Q: What does PBEsol ΔSCF on HSE06 geometries give for a Ge atom (bonded to 2 Si at 2.40 to 2.41 Å and 2 Ge at 2.43 to 2.44 Å; 3.9 Å from the defect's centre; 4.9 Å into the Si0.5Ge0.5 from the interface) at a Si vacancy (charge -1; spin moment 1 μB; 2.1 Å into the Si0.5Ge0.5 from the interface) in a stack of pseudomorphic Si0.5Ge0.5 on Si(001) (remark: atoms' shifts narrowly missed their lab check; one small model of the interface)?
A: The Ge 2p initial-state shift referenced to the same atom without the defect is -0.24 eV and the Ge 2p chemical shift due to final-state effects, relative to the same atom in the defect-free system is -0.05 eV.